tetragonal germanium dioxide, Ga$_{Ge}$-F$_{O}$, charge 0, atom: F with 2 Ge at 1.98 to 2.03 Å, 1 Ga at 2.07 Å and 1 O at 2.46 Å, part of the defect by HSE06 ΔSCF on r2SCAN geometries (remark: such values missed their lab check, which had only other elements) → F 1s XPS chemical shift vs. F on the O site (q = +1) -0.54 eV
bare MgO(100), F atom (bonded to C, and to Mg of the surface; F-C 1.44 Å, F-surface Mg 2.22 Å; one of 2 alike) of intact adsorbed hexafluorobutadiene, coverage 0.71 per nm² by PBEsol ΔSCF on r2SCAN+rVV10 geometries (remark: not checked against measurements; at best metastable, as a reacted form is lower) → F 1s BE shift from gas-phase C$_{4}$F$_{6}$ F bonded to C with a 1.31 Å F–C bond -3.72 eV
bare GaN(10$\bar{1}$0) surface, F atom (bonded to Xe) of intact adsorbed XeF2, coverage 1.01 × 10¹⁴ cm⁻² by HSE06 ΔSCF on r2SCAN+rVV10 geometries (remark: not checked against measurements; at best metastable, as a reacted form is lower; less sure, as electrons probably drifted into a level that the hole pulls down) → E$_{B}$(F 1s) − E$_{B}$(F 1s, F bonded to Xe in XeF$_{2}$ gas) -2.63 eV
(2×1)-reconstructed Si(100) surface with each dimer atom capped by one Cl, F atom (bonded to Si of the surface; one of 3 alike) of reacted ClF3 (split into Cl (on Si) and 3 × F (on Si)), coverage 0.85 × 10¹⁴ cm⁻² by PBEsol ΔSCF on r2SCAN+rVV10 geometries (remark: not checked against measurements; other products may be lower) → F 1s core-level shift vs. the mean of the 3 F atoms bonded to Cl in gas-phase ClF$_{3}$ -1.53 eV
monoclinic hafnium oxide (space group P2$_{1}$/c), F$_{i}$-Ca$_{Hf}$, charge -3, atom: F with 2 Hf at 2.20 to 2.21 Å, 7 O at 2.35 to 2.73 Å and 1 Ca at 2.47 Å, part of the defect by r2SCAN ΔSCF (remark: such values missed their lab check, which had only other elements) → F 1s XPS chemical shift vs. F on the O site (q = +1) -2.57 eV, initial-state component of the F 1s XPS chemical shift, referenced to fluorine substituting for oxygen in the +1 charge state -2.46 eV, final-state contribution to the F 1s core-level shift relative to F on the O site in charge state +1 -0.11 eV
bare CoSi2(111), ending in a Si-Co-Si trilayer, F atom (bonded to Mo; 3.7 Å above the adsorbate-free surface's top heavy atom; one of 2 alike) of intact adsorbed MoF6, coverage 0.91 per nm² by RPBE ΔSCF on r2SCAN+rVV10 geometries (remark: not checked against measurements; partly dissociated, with a bond stretched by over 18%; at best metastable, as a reacted form is lower) → ΔBE(F 1s) vs. F bonded to Mo in MoF$_{6}$(g) (adsorbate-free surface work function Φ added) -4.23 eV
OH/H-terminated Si$_{0.5}$Ge$_{0.5}$(100) (OH on Si and H on Ge of each dimer, alternating sides along the row), F atom (in F4S, which has no bond to the surface; bonded to S; one of 2 alike) of reacted SF6 (split into F4S (with no bond to the surface) and 2 × F (on Si)), coverage 0.82 × 10¹⁴ cm⁻² by r2SCAN ΔSCF on r2SCAN+rVV10 geometries (remark: not checked against measurements; one random arrangement of the alloy; other products may be lower; less sure, as electrons probably drifted into a level that the hole pulls down) → E$_{B}$(F 1s) − E$_{B}$(F 1s, F bonded to S in SF$_{6}$ gas) -2.02 eV, F 1s core-level shift minus its initial-state part, relative to F bonded to S in gas-phase SF$_{6}$ -2.13 eV
4H-SiC (space group P63mc), F on C's site next to Ge on Si's site, 4H polytype, charge -1, on the C site with 4 Si at 1.88 to 1.90 Å and the Si site with 4 C at 1.88 to 1.89 Å, atom: F with 1 Si at 1.64 Å, part of the defect by PBEsol ΔSCF on r2SCAN geometries (remark: such values missed their lab check, which had only other elements) → F 1s XPS chemical shift vs. F on the C site (q = +1) -1.75 eV
a-Si$_{3}$N$_{4}$ with 4.3 NH$_{2}$ sites and 4.3 NH sites per nm² of surface, F atom (bonded to Cl; accepting an H bond from N; one of 3 alike) of intact adsorbed ClF3, coverage 0.86 × 10¹⁴ cm⁻² by r2SCAN ΔSCF on r2SCAN+rVV10 geometries (remark: not checked against measurements; one small patch, and a learned potential made the glass; the surface is metastable, as it has a lower form; at best metastable, as a reacted form is lower; less sure, as electrons probably drifted into a level that the hole pulls down) → F 1s core-level shift vs. the mean of the 3 F atoms bonded to Cl in gas-phase ClF$_{3}$ -4.94 eV, screening-induced part of the F 1s core-level shift relative to the average of 3 F atoms bonded to Cl in free ClF$_{3}$ molecules -2.17 eV
bare AlN(10$\bar{1}$0) surface, F atom (bonded to 2 Al of the surface) of reacted F2 (split into 2 × F (on Al)), coverage 1.08 × 10¹⁴ cm⁻² by PBEsol ΔSCF on r2SCAN+rVV10 geometries (remark: not checked against measurements; other products may be lower) → F 1s binding energy shift relative to F bonded to F in gas-phase F$_{2}$ -5.22 eV
hydroxylated (0001) surface of wurtzite ZnO with 5.6 bridging OH groups per nm², F atom (bonded to C; one of 6 alike) of intact adsorbed hexafluoroacetylacetone (enol), coverage 0.92 × 10¹⁴ cm⁻² by HSE06 ΔSCF on r2SCAN+rVV10 geometries (remark: not checked against measurements; the slab has an unscreened polarization field; a bond of the surface opens) → F 1s binding energy shift with respect to F bonded to C in Hhfac vapor, average of 6 like atoms -3.32 eV
α-quartz SiO$_{2}$(10$\bar{1}$0) with 7.6 vicinal silanols per nm², F atom (in F5W; bonded to W; accepting an H bond from O; one of 5 alike) of the adsorbed product of the step O-H* + WF6 → O-WF5* + HF, coverage 0.76 × 10¹⁴ cm⁻² by r2SCAN ΔSCF on r2SCAN+rVV10 geometries (remark: not checked against measurements; the product may have lower forms) → E$_{B}$(F 1s) − E$_{B}$(F 1s, F bonded to W in WF$_{6}$ gas) -1.27 eV, initial-state component of the F 1s binding energy shift with respect to F bound to W in gaseous WF$_{6}$ -0.39 eV, F 1s core-level shift minus its initial-state part, relative to F bonded to W in gas-phase WF$_{6}$ -0.88 eV